We ran r2SCAN on Al3Ni2 [P-3m1] (Ni2Al3-type (D5₁₃), [2-1-10] uniaxial-stress tension) (remark: past the first instability in r2SCAN) and found that its min. phonon freq. (17.5% tensile strain, small-supercell q-points, excl. Γ acoustic modes, imaginary if < 0) is -2.04 THz and its min. phonon freq. (20% tensile strain, small-supercell q-points, excl. Γ acoustic modes, imaginary if < 0) is -2.98 THz.
When MoSi2 [P6222] (C40-type, [0001] tensile loading, transverse and shear stresses relaxed) is calculated with r2SCAN (remark: treated as a metal, though r2SCAN gives it a small gap; past the first instability in r2SCAN), the min. phonon freq. (15% tensile strain, small-supercell q-points, excl. Γ acoustic modes, imaginary if < 0) is -0.77 THz and the min. phonon freq. (22.5% tensile strain, small-supercell q-points, excl. Γ acoustic modes, imaginary if < 0) is -4.96 THz.
We ran r2SCAN on Ru [Fm-3m] (biaxial tension, ε_xx = ε_yy, σ_zz = 0, z ⊥ (110)) and found that its min. phonon freq. (2% biaxial strain, small-supercell q-points, excl. Γ acoustic modes, imaginary if < 0) is 2.21 THz.
We ran r2SCAN on RhSi [P213] (B20 structure, shear plane (001), shear direction [110], other stress components held at zero) and found that its frequency of the softest zone-centre optical mode under 20.1% shear strain (negative values denote imaginary modes) is 2.24 THz.